Calculated properties

With r2SCAN, we obtain for the Ba-Mg-Ag compound Ba4MgAg3 (Pmm2, No. 25) a resistivity times mean free path along worst axis of 59.7 ×10⁻¹⁶ Ω m².